compound & space group & theory & result \\
\hline
Al$_2$InTe$_3$ & No. 12 & DFT (LDA) & hole effective mass (harmonic mean over directions) 0.428 m0 \\
Cd$_2$Li$_2$Rb$_2$SSe$_3$ & No. 5 & DFT-r2SCAN & hole effective mass (harmonic mean over directions) 0.708 m0; highest Gamma-point phonon wavenumber of the calculated cell 345.3 cm⁻¹; mixing energy relative to RbLiCdS$_2$ and RbLiCdSe$_2$ in the I-4m2 structure 2.436 meV/atom \\